1. yttrium scandium indium nitride (Y3Sc2InN6) in Cm: AM05 calculated widest band gap in the vicinity of the Fermi level 0.559 eV, calculated HOMO-LUMO energy gap ΔEHL 0.559 eV
2. SrHgAs2O7 in P-1, S substituting for O (site 3 of 7), 3.57% S: GW (G₀W₀@r²SCAN) (remark: doubtful: differences from other cells or methods may come from unequal k-meshes, smearings or other settings) calculated widest band gap in the vicinity of the Fermi level 3.291 eV, calculated HOMO-LUMO energy gap ΔEHL 3.291 eV
3. Cd3Hg3SeTe5 in P3m1, point defect Se_{i}^0, 36-site supercell: PBEsol0 calculated widest band gap in the vicinity of the Fermi level 1.511 eV, calculated HOMO-LUMO energy gap ΔEHL 1.511 eV
4. VOF2 in P1, point defect Ga_{V} (site 4 of 4), substitution level 1/12: HSE06 (remark: doubtful: the cell isn't fully relaxed) calculated widest band gap in the vicinity of the Fermi level 2.989 eV, calculated HOMO-LUMO energy gap ΔEHL 2.989 eV, total spin magnetic moment of the cell 10 μ_B, maximum atom-resolved spin moment 1.567 μ_B
5. BaAgAuS2 in C2/m, neutral Ba interstitial, 30-atom cell: B1WC calculated widest band gap in the vicinity of the Fermi level 1.594 eV, calculated HOMO-LUMO energy gap ΔEHL 1.594 eV
6. TcCl3 in R-3m, Ru substituting for Tc, 1 in 6: HSE06+D3(BJ) (remark: doubtful: the cells may be in different spin or electronic states, so their differences needn't come from the stated change) calculated widest band gap in the vicinity of the Fermi level 1.653 eV, calculated HOMO-LUMO energy gap ΔEHL 1.653 eV, maximum atom-resolved spin moment 1.299 μ_B
7. ilmenite-type ZnGeO3 in R-3, Cu substituting for Ge, 1 in 8: HSE06 (remark: doubtful: the run may have ended in a false, metastable or unconverged electronic or spin state) calculated widest band gap in the vicinity of the Fermi level 1.863 eV, calculated HOMO-LUMO energy gap ΔEHL 0.000 eV
8. indium gallium aluminum antimonide (InGaAl3Sb5) in P1: HSE06 calculated widest band gap in the vicinity of the Fermi level 1.305 eV, calculated HOMO-LUMO energy gap ΔEHL 1.305 eV